First-principles data

[r²SCAN molecular dynamics] pristine Si(100) in the p(2×2) buckled-dimer reconstruction after an uptake of 8.5 F atoms nm⁻², recoil ejection of F from the surface, outermost F atom with 1 F-Si bond to the surface, 6.833 eV recoil along the outward surface normal, 1.18 nm² cell, 0 K, single trajectory: sphere-integrated magnetic moment on the F after 6.78 fs = 0.00 μB, sphere-integrated magnetic moment on the F after 15.08 fs = 0.00 μB, sphere-integrated magnetic moment on the F after 25.89 fs = 0.38 μB, sphere-integrated magnetic moment on the F after 37.49 fs = 0.53 μB, sphere-integrated magnetic moment on the F after 54.84 fs = 0.59 μB, sphere-integrated magnetic moment on the F after 74.4 fs = 0.62 μB